DFT results

- O6Si2Ti (space group C222): GLLB-SC computed band gap 6.81 eV
- CdHg2Te3 (space group C2): HSE06@PBE computed band gap 1.33 eV
- HfO8Zr3 (space group Immm): GGA-PBE computed band gap 3.62 eV
- TiZrS4 (space group P-3m1), +2.4% biaxial strain in the (0001) plane: r²SCAN computed band gap 0.50 eV
- orthorhombic tridymite (SiO2) (space group C2221): HSE06@PBE computed band gap 7.34 eV; vs experiment: SiO2 (phase not stated): band gap 9.0 eV (indirect)
- Al2GaInO6 (space group R3): PBE0@PBE computed band gap 5.38 eV
- CaPd2P2 (space group I4/mmm), +3% biaxial strain in the (001) plane, other dimensions held: GGA-PBE computed band gap 0.00 eV; vs experiment: unstrained CaPd2P2 (ThCr2Si2 type, I4/mmm): band gap 0 eV (a metal, no gap)
- Pt3Se4Te2 (space group C2/m), under an applied pressure of 1.5 GPa: DFT-LDA computed band gap 0.00 eV